Ag3Cu3HgPt (Pmmm, #47) | PBEsol (remark: doubtful: the cell and its end members may not have kept one structure) | energy of mixing ΔE_mix (reference states: PtHg4Cu3 and PtAg4Cu3, both in space group Pmmm): -13.07 meV per atom